InAlTe3 (P21/c), (001) surface, 11.1 Å film by PBEsol+D3(BJ) (remark: doubtful: it includes the strain energy of another functional's geometry) -> surface energy σ 0.59 J m⁻²
trigonal PdLiRbF6 (P312, #149), neutral interstitial H atom, 27-atom supercell by r²SCAN -> total spin moment per cell 1 μB, largest local magnetic moment (spin contribution) 0.641 μB
(001)-oriented cubic Al12Ru surface (Im-3, #204), 11.2 Å thick film by r²SCAN -> vacuum work function 4.06 eV
monoclinic Zn3AuCa (C2/c, #15) by r2SCAN+D3(BJ)-ATM -> DOS within ~0.4 eV of EF 0.414 states/eV per atom
rhombohedral PuLa2B6C3 (R-3m, #166) by GGA-PBEsol (remark: not the ground state) -> density ρ 7.089 g/cc, ⟨dNN⟩ 1.763 Å, unit-cell edge length a 6.629 Å, cell length c 11.50 Å, average distance d_avg from Pu to the 6 nearest atoms 2.708 Å, average distance d_avg from La to the 6 nearest atoms 2.686 Å
CaCu12 (C2/m), neutral Cu vacancy (site 2 of 3), 26-atom cell by r²SCAN -> DOS within ~0.4 eV of EF 0.296 states/eV per atom
tetragonal Ti6C2N (P42/mnm, #136) by GGA-PBEsol -> ΔHf -0.97 eV atom⁻¹
MgZnSSe (Cm), Al substituting for Zn (site 1 of 3), 1 in 9 by HSE (remark: doubtful: it includes the strain energy of another functional's geometry) -> substitution energy 1.46 eV
monoclinic Pt4Sr2Si3 (C2, #5), neutral Sr antisite on the Pt site (4-fold site), 36-atom cell, chemical potentials of the pure elements by r2SCAN+SOC (remark: doubtful: it includes the strain energy of another functional's geometry) -> E_form 2.27 eV
rhombohedral Al8C3N4 (R-3m, #166), substitutional B on the C site (6-fold site), substituted fraction x = 1/9 by r²SCAN -> substitution energy -0.38 eV
CoPt3 (Pm-3m), Li substituting for Pt, 1 in 24 by GGA-PBEsol -> unit-cell edge length a 3.819 Å, average bond length at the dopant site (12 nearest neighbors) 2.673 Å, atomic volume change ΔΩ/Ω0 -0.851 %
(111)-oriented cubic Ni6Sc2B surface (Fm-3m, #225), 13.0 Å thick film by GGA-PBEsol -> surface energy σ 1.82 J m⁻²
tetragonal WHf2Si2 (P4/mbm, #127) by GGA-PBEsol -> DOS within ~0.2 eV of EF 0.288 states/eV per atom, G_Hill 127.9 GPa, VRH-averaged elastic modulus E 314.0 GPa, elastic stiffness coefficient c11 369.9 GPa, elastic stiffness coefficient c12 125.3 GPa, elastic stiffness coefficient c13 120.2 GPa
monoclinic In2Au3Ni4 (C2/m, #12) by SOGGA -> volume per atom 14.4 Å³/atom
trigonal OsCrTlO6 (P312, #149) by PET-OMat-S (machine-learned potential) -> volume per atom 15.0 Å³/atom
rhombohedral PtCo3Sc2 (R-3m, #166), substitutional Zn on the Co site, x_Zn = 16.7% by PBEsol+DMFT -> largest local d moment surviving at long times in the paramagnet 0.402 μB, max. d-shell μ_inst 1.487 μB